LiSbF6 (R-3), Hg substituting for Li, 1 in 4 by r²SCAN (remark: doubtful) => lattice constant a 5.216 Å
La3LuCr4C2Si4 (Amm2) by r²SCAN+rVV10 => density of electronic states g(E) within roughly 0.4 eV on either side of the Fermi level 0.726 states/eV per atom, mixing energy relative to La2Cr2CSi2 and Lu2Cr2CSi2 in the I4/mmm structure 15.42 meV/atom
ordered Ge1.5Si1.5N4 (Cc, monoclinic) by MACE-MPA-0 (machine-learned potential) => average volume per atom 11.7 Å³ per atom
Sr2CaAu2 (P4/mbm), (101) surface, 11.8 Å film by HSE => calculated energy band gap 0.00 eV
Mn3B2(101) slab (P4/mbm, tetragonal), 5.1 Å slab by PBEsol+DMFT => largest screened d-shell local moment in the paramagnetic phase 3.216 μB, largest instantaneous d-shell magnetic moment 3.451 μB
Co3Si (P63/mmc) by DFT-LDA => density of electronic states g(E) within roughly 0.4 eV on either side of the Fermi level 1.387 states/eV per atom
BaInP (P4/nmm, tetragonal), neutral In_{Ba}, cell size N_atoms = 24 by r²SCAN+D3(BJ) (remark: doubtful: the average over energy may be far from the value at the Fermi level itself, and can even change the other way) => density of electronic states g(E) within roughly 0.4 eV on either side of the Fermi level 0.264 states/eV per atom
Zr2PtSi2(100) slab (P4/mbm, tetragonal), 12.7 Å slab by HSE => vacuum work function 3.50 eV
GdScO3 (P21/m), (001) surface, 12.0 Å film by GGA-PBEsol => E_surf 0.79 J/m^2
ZrIrNiAl (F-43m, cubic), Zn_{Al}, 1/8 substitution by GGA-PBEsol => density of electronic states g(E) within roughly 0.4 eV on either side of the Fermi level 0.645 states/eV per atom
Fe5CoGe6 (P2/m, monoclinic), Si_{Ge} (next to 2 Co and 4 Fe), 1/12 substitution by r²SCAN (remark: doubtful) => substitution energy E_sub -0.38 eV
NaLa2FeO6 (R-3, rhombohedral), neutral H_{i}, cell size N_atoms = 30 by r²SCAN => largest host-atom relaxation distance 0.227 Å
Ta4Mo, (001) surface slab, approximately 8 Å thick, {100} in cubic notation, with vanadium replacing the outermost tantalum by DFT-LDA => vacuum work function 3.78 eV
Sc2Ru3Co (R-3m, rhombohedral), neutral Sc_{Ru}, 24-atom supercell, elemental reference states by r²SCAN => formation energy 0.40 eV
La8Pt2Se2Te3S (C2/m) by PET-MAD-S 1.6 (machine-learned potential) => enthalpy of formation -1.84 eV per atom
NbZnGa(100) slab (P4/nmm, tetragonal), 3.7 Å slab by GGA-PBEsol => E_surf 1.94 J/m^2
SrHOI (C2/m, monoclinic), neutral V_{Sr}, cell size N_atoms = 32 by HSE (remark: doubtful: the moment doesn't fit the electron count, so bands are partly filled on this k-mesh) => calculated largest gap near EF 4.187 eV, calculated HOMO-LUMO gap 0.000 eV, net magnetic moment of the simulation cell (spin only) 1 μB, largest single-site spin moment (m_max) 0.571 μB
ordered In0.75Al0.25N (Pmn21, orthorhombic), neutral V_{N} (site 2 of 4), cell size N_atoms = 32 by r²SCAN (remark: doubtful: the result may have an error that comes from the set-up or the analysis) => mean outward relaxation of the nearest neighbours around the defect 0.156 Å
WCr2 (Fd-3m, cubic), neutral V_{Cr}, supercell size: 24 atoms, chemical potential limit: Cr-rich by GGA-PBEsol => formation energy 1.93 eV
HfSi2 (C2/c, monoclinic), Ni_{Si} (next to 6 Hf and 2 Si), 1/20 substitution by r²SCAN => density of electronic states g(E) within roughly 0.4 eV on either side of the Fermi level 0.240 states/eV per atom
TiWO5 (Cm) by GGA-PBEsol => polycrystalline shear wave velocity 3.071 km s⁻¹, Debye characteristic temperature from elastic data 435.9 K
Cs2AuBr7(100) slab (I4/mmm, tetragonal), 11.9 Å slab by GGA-PBEsol => E_surf 0.10 J/m^2
V3Mo2Pd (P4/mmm, tetragonal), Fe_{V} (next to 4 Mo, 4 Pd and 6 V), 1/12 substitution by HSE => density of electronic states g(E) within roughly 0.4 eV on either side of the Fermi level 0.601 states/eV per atom, largest single-site spin moment (m_max) 3.396 μB
Ni5Al(010) slab (Pmmn, orthorhombic), 11.1 Å slab by DFT-LDA (remark: doubtful: it includes the strain energy of another functional's geometry) => E_surf 3.37 J/m^2